| Compound | Space group | System | Functional | Remark | Result |
|---|---|---|---|---|---|
| MoSi2 | I4/mmm | random substitution of silicon by molybdenum, starting from ferromagnetic order, with defects on 5% of silicon positions, or 3.2 out of 100 sites in the crystal | LDA on PBEsol geometries | relaxed without spin | mean size of an atom's magnetic moment 0.00 μB; largest size of an atom's magnetic moment 0.00 μB |
| a-Ga-Zn-O (cation ratio Ga:Zn = 1:2) | - | O atom (bonded to 4 Zn; to 3 Zn without the defect; 3.85 Å from the defect) at interstitial H (charge -1; as a hydroxyl; nearest metals Ga at 2.3 Å, Ga at 2.5 Å, Ga at 2.5 Å, Zn at 3.0 Å and Zn at 3.5 Å) | HSE06 on r2SCAN geometries | such values missed their lab check; a learned potential made the glass; metals trap two of the electrons, and in HSE06 such forms are almost never as stable as charge +1 | quadrupole coupling C_Q of ¹⁷O 1.96 MHz |
| intermediate in the aqueous cleavage of the Ti-N bond of Ti(OOH)(OH)2-NHTi(OH)3 (a cluster model of titanium nitride in peroxide) by F⁻ | - | 3 further explicit waters, etchant at 1 mol/L, a path on which the metal first binds the new group; at this point: with the bond whole and a new group other than water on the metal | ωB97M-V/SMD//B3LYP-D4 | - | Ti-N Wiberg bond order (bond to the leaving group) 0.53 |
| HfZrO4 | Pc | C on O's site next to La on Hf's site, polar orthorhombic phase, Hf and Zr in alternate (001) planes, charge -1, on the O site with 2 Hf at 2.12 to 2.24 Å and 2 Zr at 2.15 to 2.26 Å, atom: O with 1 Zr at 2.02 Å, 1 Hf at 2.05 Å and 1 La at 2.29 Å, 2.3 Å from the defect | DFT-r2SCAN | - | Bader charge of O (ground state) -1.31 e; change in the Bader charge of O (from the perfect crystal) 0.01 e |
| W_2 on the Ru(0001) surface with θ_H = 1 ML in fcc hollows | - | best structure found, including reacted configurations | DFT-PBEsol | the same calculation in r2SCAN+rVV10 missed its lab check; it reacts with the surface, and a lower structure may well be missing | binding energy per atom against isolated adatoms (positive if bound) 0.74 eV |
| β-Si3N4(0001) terminated with 6.0 NH2 and 6.0 NH groups per nm² | - | reaction Ga-N-H* + AlMe3 → Ga-N-AlMe2* + CH4 (next cycle's ligand exchange; following N-H* + GaMe3 → N-GaMe2* + CH4 and then N-GaMe2* + NH3 → N-GaMe(NH2)* + CH4 and then N-GaMe(NH2)* + NH3 → N-Ga(NH2)2* + CH4; the grafted Ga is bonded to one N and one NH2 of the surface), 1.50 nm² supercell | r2SCAN+rVV10 | this method missed its lab check on barriers | activation barrier (from the adsorbed state) 1.49 eV; transition-state energy (relative to the separated reactants) -0.37 eV; reverse barrier (from the adsorbed products) 1.06 eV |
| monoclinic Ga2O3 | - | complex formed by a Li substitutional on Ga and a S substitutional on O, charge -2, on the O site with 3 Ga at 1.84 to 1.94 Å and the Ga site with 4 O at 1.84 to 1.87 Å, atom: Ga with 5 O at 1.95 to 2.13 Å and 1 S at 2.24 Å, 2.2 Å from the defect | HSE06 ΔSCF on r2SCAN geometries | such values missed their lab check, which had only other elements | core-level Ga 2p binding-energy shift (relative to the same site in the perfect crystal) -0.78 eV; core-level Ga 2p binding-energy shift (relative to the mean over Ga's sites in the perfect crystal) -0.82 eV |
| clean Cu(110) | - | ordered monolayer of the thiol C10H5F17S (R-SH → RS* + ½ H2, R = 1H,1H,2H,2H-perfluorodecyl), 1-molecule cell, 2.79 molecules/nm² | optB88-vdW on rev-vdW-DF2 geometries | this kind of calculation missed its lab check; without the metal adatoms that real thiolates bind; such changes were mostly too negative; noisy by about 0.05 eV; a thicker slab binds a little more weakly | change in work function on coating 0.28 eV |
| amorphous InGaZnO4 with 6.9 OH per nm² | - | band of the Ga-O stretch of OH bonded to Ga (the higher in wavenumber of 2 such; one mode per cell) at the reacting site after the step O-ZrCl3* + H2O → O-ZrCl2(OH)* + HCl (earlier: ZrCl4 binds at O-H and loses Cl as HCl), 1.2 nm² cell | r2SCAN+rVV10 | one small patch, and a learned potential made the glass; other bonds also changed, which the equation doesn't show; the product may have lower forms | mean length of the stretching bonds 1.793 Å; Cartesian force constant between the bond's two atoms (along the bond) 19.4 eV/Å² |
| protonolysis reaction PtF6(g) + CH3OH(g) → Pt(CH3O)F5(g) + HF(g) | - | - | r2SCAN-D4//ωB97X-D3(BJ) | the same calculation in ωB97M-V missed its lab check on transition metals' reaction enthalpies; a species has a lower, rearranged form; strong spin-orbit coupling is left out | reaction enthalpy at 298 K -124.3 kJ/mol |
| a-Ga-Zn-O (cation ratio Ga:Zn = 2:1) | - | Ga atom (bonded to 4 O; 3.48 Å from the defect) at an O vacancy (charge +2; the missing O was bonded to 2 Ga and 2 Zn; nearest metals Ga at 2.1 Å, Zn at 2.2 Å, Ga at 2.4 Å, Ga at 3.5 Å and Zn at 3.5 Å) | DFT-r2SCAN | not checked against measurements; a learned potential made the glass; includes a lasting rearrangement of the glass; without the cell's charged background, about 0.2 eV higher per unit of positive charge; with the core hole its sign may differ | initial-state Ga 1s binding-energy shift (relative to its element's mean in the defect-free film) 0.13 eV; initial-state Ga 1s binding-energy shift (relative to the same atom without the defect) 0.35 eV |
| diamond cubic Si | Fd-3m | Zn on Si's site next to interstitial Si, net spin 0 μB at charge +2 and 1 μB at charge +1 | DFT-r2SCAN | it has rearranged away from the named sites; such barriers missed their lab check, and real ones can be far lower | classical capture barrier from the configuration-coordinate curves (hole capture at charge +1) 0.00 eV; Marcus capture barrier (hole capture at charge +1) 0.00 eV |
| reaction HfI4(g) + 7/3 SiH3CH3(g) → HfSi(s) + 4/3 SiI3CH3(g) + 3 H2(g) + CH4(g) | - | - | RPBE//rev-vdW-DF2 | this method missed its lab check, putting depositions too far uphill | electronic reaction energy 0.52 eV; reaction free energy with each gas at 1 bar (200 °C) -0.31 eV; reaction free energy with each gas at 1 bar (300 °C) -0.47 eV; reaction free energy with each gas at 1 bar (400 °C) -0.65 eV |
| bare TiN(100) | - | B atom (bonded to 3 C, and to N of the surface) of intact adsorbed BMe3, coverage 0.86 per nm² | PBEsol ΔSCF on r2SCAN+rVV10 geometries | not checked against measurements; the hole is probably overscreened in this small cell | core-level B 1s binding-energy shift (relative to B bonded to 3 C in gaseous BMe3, after adding the adsorbate-free surface's work function) -3.03 eV |
| wurtzite GaN | P63mc | S on N's site next to a vacancy of Ga, net spin 3 μB at charge +1 and 2 μB at charge 0, in a metastable form at charge 0 | DFT-r2SCAN | the spin is unsure; this method missed its lab check | transition level above valence band (+1/0) 0.64 eV; transition level below conduction band (+1/0) 1.72 eV |
| HfO2 (monoclinic, (001) orientation) on SiO2 (amorphous) | - | O atom (bonded to 1 Si at 1.60 Å and 1 Hf at 2.00 Å with an angle of 129°; 8.1 Å from the defect's centre; 0.9 Å into the amorphous SiO2 from the other interface) at interstitial H (charge -1; 4.7 Å into the amorphous SiO2 from the interface) in a stack | DFT-HSE06 | one small model of the interface | intrinsic-atomic-orbital (IAO) charge of O (ground state) -0.85 e |